DFT results

Compound  Case  Theory  Bader charge of the Sc atom [e]  Total Bader charge of the ligands [e]  Outward shift of the Sc atom [Å]  Shortest Sc–surface bond length [Å]  Remaining back-bond count of the Sc atom to the surface
ScF3(100) at its sixfold site  top Sc atom (originally bonded to 6 F) carrying 1 NMe2 (the surface has 1 F fewer), 1.62 nm² cell  r²SCAN+rVV10  2.23  -0.58  -0.29  2.01  5